First-principles data

- KNaC2N2 (R-3m): hybrid DFT (HSE06) calculated electronic band gap 6.89 eV
- Ba2SrCa (Fm-3m): anisotropic Eliashberg theory in PBEsol critical temperature within the anisotropic Migdal–Eliashberg formalism 0.0 K
- Mg2KCsF6 (Fm-3m), compare: mixture: BEEF-vdW against the same mixture reaction energy for formation from competing phases with the BEEF-vdW functional 49 meV atom⁻¹
- SnGeRu2Se2 (Pm): r2SCAN+rVV10 average volume per atom 18.4 Å3/atom
- Zn4SeS3 (P-43m), carriers: holes, per-atom: 0.1: DFT-PBEsol T_c at a hole doping level of 0.1 per atom 0.0 K, superconducting transition temperature from anisotropic theory with 0.1 holes per atom 0.0 K, electron-phonon coupling constant λ at a doping of 0.1 holes per atom 0.20, ħω_log at a doping level of 0.1 holes per atom 14.0 meV
- TcScK2O6 (Fm-3m): DFT (r2SCAN) low-frequency dielectric constant 73.2
- SnZrCs2Te4 (C2/c): r2SCAN+rVV10 magnetic moment 0.00 μB/atom
- beta-Ta2H (C222): DFT (r2SCAN) mass density 15.58 g/cm3, formation energy ΔE_cp relative to the most competing phases -17 meV atom⁻¹, E_coh 6.27 eV atom⁻¹, D(E_F) 0.48 per eV per atom
- LaTeCl (Pnma): r2SCAN+rVV10 low-frequency dielectric constant 16.4
- lutetium orthoborate (LuBO3) (R3): DFT (r2SCAN) heat of formation -3.26 eV atom⁻¹
- Hf2TeI2 (R-3m): r2SCAN+rVV10 average volume per atom 27.5 Å3/atom
- NbTiS6 (Pm): DFT (r2SCAN) heat of formation -1.03 eV atom⁻¹
- AgCs2GeBr4Cl2 (I4/mmm): DFT (r2SCAN) magnetic moment 0.00 μB/atom
- In2Cd3Ba (P6/mmm): DFT-PBE average volume per atom 28.9 Å3/atom
- mercury hydroxyfluoride (Hg(OH)F) (P2_12_12_1): r2SCAN+D4 magnetic moment 0.00 μB/atom
- Pt3CaAs (P4/nmm): DFT (r2SCAN) logarithmic average phonon frequency ω_log in r2SCAN 8.5 meV, clean-limit London penetration depth 73 nm, clean-limit coherence length (r2SCAN) 57 nm, superconducting gap variation over the Fermi surface (r2SCAN) 65 %, r2SCAN product λ⟨ω²⟩ of EPC constant and mean square phonon frequency 104 meV²
- ZnLi4P2 (R-3m): PBEsol, Reuss's bound at 300 K Reuss-averaged bulk modulus at 300 K (PBEsol) 46.9 GPa
- SnNaP (P6_3mc): rev-vdW-DF2 heat of formation -0.34 eV atom⁻¹
- LiSbS2 (Fdd2): rev-vdW-DF2 average volume per atom 20.6 Å3/atom
- copper silver sulfide (AgCuS) (Cmcm), carriers: electrons: a calculation of masses (PBEsol's bands fitted to HSE06's, with spin-orbit coupling) minimum same-k energy spacing from the lowest conduction band to the next near the conduction band minimum in HSE06 1.04 eV
- InAgRb2Br6 (Fm-3m): r2SCAN+rVV10 mass density 4.49 g/cm3, formation energy ΔE_cp relative to the most competing phases 16 meV atom⁻¹, E_coh 2.95 eV atom⁻¹
- Bi2TeO6 (Cmce): r2SCAN+D4 heat of formation -1.32 eV atom⁻¹
- NbNaN2 (Pna2_1): hybrid DFT (HSE06) calculated minimum vertical gap between the valence and conduction bands 3.64 eV
- AgTaO3 (R-3c): DFT (r2SCAN) position of the strongest infrared absorption line 44 cm^-1, integrated intensity of the strongest infrared band 2152 km/mol per formula unit, total integrated infrared absorption intensity per unit volume 162.19 km/mol per Å³, relative contribution of the strongest band to the total infrared intensity 22 %, highest Γ-point phonon frequency without LO–TO splitting 927 cm^-1